[r²SCAN+D4] cubic LaCuO3 (lanthanum copper oxide) (Pm-3m, #221), started as P4/mmm (remark: doubtful: it includes the strain energy of another functional's geometry): energy relative to the R-3c structure = 16.34 meV/atom
[PW91] monoclinic lithium niobate (C2/m, #12): energy relative to the R-3c structure = 20.22 meV/atom
[r2SCAN] monoclinic sodium bismuthate (C2/m, #12): energy relative to the R-3c structure = -15.10 meV/atom
[PBE] monoclinic lithium bismuthate (C2/m, #12) (remark: doubtful: it includes the strain energy of another functional's geometry): energy relative to the R-3c structure = 14.93 meV/atom
[MACE-MPA-0 (machine-learned potential)] tetragonal lanthanum aluminate (I4/mcm, #140): energy relative to the R-3c structure = 1.00 meV/atom
[revPBE+D3(BJ)] orthorhombic indium oxide (Pnma, #62) (remark: doubtful: it includes the strain energy of another functional's geometry): energy relative to the R-3c structure = 174.2 meV/atom
[PBEsol+U] hexagonal YTiO3 (yttrium titanium oxide) (P63/mmc, #194) (remark: doubtful: it includes the strain energy of another functional's geometry): energy relative to the R-3c structure = 8.03 meV/atom
[PBE] LaGaSe3 (Imma): energy relative to the R-3c structure = -1.21 meV/atom